## Cd6SSe2Te3 in Pmm2, no. 25
PET-OMAD-S (machine-learned potential) results
lowest zone-center optical phonon frequency (negative if imaginary): 26.01 1/cm

## InAs in P63mc, on the lattice of InSb
DFT (PBEsol) results
lowest zone-center optical phonon frequency (negative if imaginary): 46.31 1/cm

## B2NP, 2D slab
GFN1-xTB (tight binding) results
lowest zone-center optical phonon frequency (negative if imaginary): 175.6 1/cm

## AlCu11 in C2/m, no. 12
PET-OMat-S (machine-learned potential) results
lowest zone-center optical phonon frequency (negative if imaginary): 109.3 1/cm